DFT results

r2SCAN+rVV10 gives RbAuO$_4$H$_4$ in I222, orthorhombic an E$_f$ of -1.03 eV per atom.
r2SCAN gives plumbic oxide in Pnma, orthorhombic an E$_f$ of -0.90 eV per atom. As measured, PbO2 (P42/mnm) has a formation enthalpy of -65 kcal/mol (291 K).